PBEsol predicts that S substituting for B (9-fold site) in Ti3B4 (space group C2/m) (1 in 20) has a near-Fermi-level density of states (DOS, window half-width ≈ 0.4 eV) of 0.338 states/eV per atom.